| Crystal | Symmetry | Functional | Magnetization [T] |
|---|---|---|---|
| Tl₂CeP₂S₇ | P2₁/c | r2SCAN+rVV10 | 0.039 |